Computed values

formula	system	theory	remark	average bulk-referenced IP of the two surfaces [eV]
a free-standing (001) film of 6 cation layers cut from monoclinic (P21/c) ZrO2	with 1 HF taken up on each face per 27 Å² cell	r²SCAN+rVV10	the same calculation in HSE06 missed its lab check; sensitive to the arrangement of H; the k-mesh can miss a band edge	7.80